{"formula": "MgAl2Se4", "sg": "No. 82", "xc": "r2SCAN+rVV10", "modulus of rigidity [GPa]": 21, "elastic modulus [GPa]": 55}
{"formula": "Ca2CrNbO6", "sg": "P21/c", "xc": "r2SCAN+U", "modulus of rigidity [GPa]": 104, "elastic modulus [GPa]": 261}
{"formula": "CdIn6As4Se4", "sg": "No. 216", "xc": "r2SCAN+rVV10", "modulus of rigidity [GPa]": 21, "elastic modulus [GPa]": 55}
{"formula": "LiLa3Y3Al3Se14", "sg": "No. 1", "xc": "r2SCAN+rVV10", "modulus of rigidity [GPa]": 21, "elastic modulus [GPa]": 56}
{"formula": "GdSiBO5", "sg": "No. 14", "xc": "DFT (r2SCAN)", "modulus of rigidity [GPa]": 84, "elastic modulus [GPa]": 213}
{"formula": "CdSiTe3", "sg": "P-31m", "xc": "r2SCAN+D3", "modulus of rigidity [GPa]": 9, "elastic modulus [GPa]": 25}
{"formula": "Er2MoO6", "sg": "No. 13", "xc": "DFT (r2SCAN)", "modulus of rigidity [GPa]": 79, "elastic modulus [GPa]": 205}
{"formula": "Ba2OSe", "sg": "No. 59", "xc": "r2SCAN+rVV10", "modulus of rigidity [GPa]": 17, "elastic modulus [GPa]": 45}